First-principles data

AM05 gives a neutral Ba vacancy in NaBaHgBi (space group F-43m) (32-atom cell) a computed largest gap near E_F of 0.206 eV and a computed ε(lowest unoccupied) − ε(highest occupied) of 0.000 eV.

DFT-r2SCAN gives ordered In2.5Ga0.5F4 (space group I-4) a lattice parameter along the a axis of 7.321 Å and a unit-cell parameter c of 10.39 Å.